Computed values

1. Ga4AlAsSb4 (space group R3m): DFT-PBEsol Debye temperature derived from elastic moduli 267.9 K